Simulation summary

Within HSEsol, a neutral Pd vacancy (site 3 of 4) in PtPd₉Zn₂ (P4/mmm, no. 123) (48-atom supercell) is found to have a density of states N(E) averaged over approximately E_F ± 0.4 eV of 0.757 states/eV per atom.
A neutral Zn vacancy (site 2 of 2) in MgCdZn₄O₆ (P3, no. 143) (36 atoms per supercell, pure elements as reference) was studied in TM (remark: doubtful: it includes the strain energy of another functional's geometry), where its E_form equals 5.95 eV.
Within DFT (PBEsol), a neutral Cu vacancy in Au₅Cu (P-62m, no. 189) (Cu-rich limit, 36-atom supercell) is found to have an E_form of 0.68 eV.
Ba2CdZnO2S2 (P3m1) was studied in DFT (PBEsol), where its calculated E_gap equals 2.06 eV.
Within DFT (r2SCAN), Ir2CoNiAl4 (P4/mmm) is found to have a density of states N(E) averaged over approximately E_F ± 0.4 eV of 0.296 states/eV per atom, a spin polarization near the Fermi level of 20.70 % and a largest single-site spin moment (m_max) of 1.061 μ_B.
a (110)-oriented ScMoO₄F surface (C2/m, no. 12) (thickness t = 10.5 Å) was studied in hybrid DFT (HSE06), where its calculated minimum direct band gap equals 5.279 eV.
Within EAM (force field), a (0001)-oriented PtPd₃Cu₃ surface (R-3, no. 148) (thickness t = 8.7 Å) is found to have a specific surface energy of 1.70 J/m^2.
A neutral Ga vacancy in Sc₃GaO₆ (Cmc2₁, no. 36) (40-atom supercell) was studied in hybrid DFT (HSE06), where its average outward displacement of the defect's nearest neighbors equals 0.086 angstrom and its largest atomic shift in the host crystal equals 0.262 angstrom.